Simulation summary

When Sn<sub>2</sub>Si<sub>3</sub> (space group Cm) is calculated with PET-MAD-S 1.6 (machine-learned potential), the atomic volume is 25.6 Å3/atom.

We ran PET-MAD-S 1.6 (machine-learned potential) on Ta<sub>2</sub>Nb<sub>3</sub>C<sub>2</sub>N<sub>3</sub> (space group Amm2) (-1% biaxial strain parallel to (001)) and found that its strain-induced change in total energy is 4.297 meV/atom and its average in-plane stress (tensile positive) is -6.459 GPa.

When InAuS<sub>3</sub> (space group Cc) is calculated with DFT (LDA) (remark: doubtful), the hole effective mass (harmonic mean over directions) is 1.424 m0.

When SnGe<sub>3</sub>Te<sub>4</sub> (space group C2/m) is calculated with PBE0 (remark: doubtful: the k-points may have missed a band edge, or a crossing of bands), the calculated energy band gap is 0.51 eV.

We ran WC on L12 Pt<sub>3</sub>Ga (+1.5% axial strain in the [111] direction) and found that its DOS within ~0.2 eV of E<sub>F</sub> is 0.650 states/eV per atom and its mean Fermi speed is 3.484 10⁵ m/s.

We ran rev-vdW-DF2 on Al<sub>2</sub>SbF (space group P-6m2) (lattice parameters set to Ga<sub>2</sub>SbF values) and found that its mean NN distance is 2.426 Å and its mean distance between the Al site and its first-shell neighbors is 2.484 Å.

We ran DFT-HSE06 on Zn4S2SeTe (space group P3m1) and found that its calculated smallest valence-to-conduction band gap at the same k-point is 1.304 eV.

When HgZnSeTe (space group Amm2) is calculated with PET-OMat-S (machine-learned potential), the formation energy is -0.15 eV per atom.